Computed values

- SnZr4PN2(11-20) (P-6m2), 5.0 Å film: r2SCAN meta-GGA work function φ 3.39 eV
- AlGaHf(001) (P4/nmm), 14.0 Å film: r2SCAN+D3(BJ)-ATM work function φ 4.14 eV
- W3V2Ti2(10-11) (R-3m), 7.5 Å film: HSE06 hybrid DFT work function φ 3.67 eV
- Al3V2(001) (P4132), 11.6 Å film: HSE06 hybrid DFT work function φ 4.23 eV
- PtZr2Mg(110) (P4mm), 4.7 Å film: HSE06 hybrid DFT work function φ 3.58 eV
- ZrHfS2Se2, Bi at the Zr position (Bi_Zr) in a sheet, 25% Bi: SCAN work function φ 6.53 eV
- TiV2, (10-10) film, about 13 Å thick: GGA-PBEsol work function φ 4.11 eV
- Al3CuNi, (11-20)-oriented slab, about 8 Å thick: GGA-PBEsol work function φ 4.31 eV